DFT results

Within HSEsol, the (10-11) facet of rhombohedral HfCaO3 [R-3, no. 148] (9.1-Å-thick slab) is found to have a calculated bandgap energy of 4.92 eV.
A Sc dopant on a Zr site (ScZr) in WC-type ZrTe (1 out of 18) was studied in rev-vdW-DF2, where its D(E) averaged from about 0.4 eV below to about 0.4 eV above EF equals 0.379 states/eV per atom.
A neutral I-on-Pd antisite in Cs2PdI2Br4 [I4/mmm] (36-atom cell, from the pure elements) was studied in HSE06 (remark: doubtful: it includes the strain energy of another functional's geometry), where its formation enthalpy equals 3.05 eV.
Within HSE06, monoclinic Cu9AgAl2Ni3 [Cm, no. 8] is found to have a calculated bandgap energy of 0.00 eV.
A neutral Co-site vacancy (VCo) in hexagonal Co3Ir3Ru [P63/m, no. 176] (28-atom supercell, referenced to the pure elements) was studied in r2SCAN (remark: doubtful), where its formation enthalpy equals 1.65 eV.
Within r2SCAN, the (001) facet of orthorhombic KAs [P212121, no. 19] (17.3-Å-thick slab) is found to have a CBM depth below vacuum of 0.84 eV.
The (11-20) surface of Y3PdAg2 [P-3m1] (7.5 Å film) was studied in HSE06, where its WF equals 3.19 eV.
Within HSE06, a neutral Cs-site vacancy (VCs) in trigonal PdCs2TeO6 [P-3m1, no. 164] (30-atom simulation cell) is found to have a calculated width of the largest electronic gap close to EF of 3.231 eV, a calculated E_gap (HOMO-LUMO) of 0.000 eV, a total spin magnetic moment of the cell of 1 μB and a maximum local spin moment of 0.091 μB.
A Ta dopant on a Pt site (TaPt) in fluorite-type In2Pt (1 out of 8) was studied in PET-OMAD-S (machine-learned potential), where its energy of substitution equals 4.05 eV.
Within PBEsol, a Sb dopant on an As site (SbAs) in trigonal TiHfAsP [P-3m1, no. 164] (1 out of 8) is found to have an energy of substitution of 1.00 eV.
Within r²SCAN+SOC, a neutral Au vacancy (11-fold site) in Au7Ag2In2 [C2/m] (33-atom cell, from the pure elements) (remark: doubtful: it includes the strain energy of another functional's geometry) is found to have a formation enthalpy of 0.62 eV.
tetragonal Ga5Co4Mn [P4/mmm, no. 123] was studied in MACE-MPA-0 (machine-learned potential), where its VRH shear modulus G equals 67.37 GPa, its isotropic Young's modulus in the Voigt–Reuss–Hill (VRH) scheme equals 174.9 GPa, its elastic tensor component C11 equals 217.2 GPa, its elastic tensor component C12 equals 110.8 GPa, its elastic tensor component C13 equals 120.2 GPa and its elastic tensor component C33 equals 171.1 GPa.
orthorhombic BiScY3Te3 [Amm2, no. 38] was studied in PBEsol, where its bulk elastic modulus equals 67 GPa.
Within HSE06, a neutral Sn-site vacancy (VSn) (site 2 of 2) in monoclinic Sn2Cd2MgSe5 [Cm, no. 8] (30-atom simulation cell) is found to have a D(E) averaged from about 0.4 eV below to about 0.4 eV above EF of 0.206 states/eV per atom.
Within r2SCAN, orthorhombic Ir2S3 [Pbcn, no. 60] is found to have an a of 8.502 angstrom, a length of lattice vector b of 6.027 angstrom, a lattice parameter c of 6.167 angstrom, a ρ of 10.10 g/cc, a mean distance to the closest neighbouring atom of 2.329 angstrom and a shortest nearest-neighbor distance of 2.313 angstrom. When it is measured, the density is 10.2 g/cm³.
Within r2SCAN, tetragonal AgLaF4 [P4/mmm, no. 123] is found to have an electron effective mass m* of 0.57 m₀.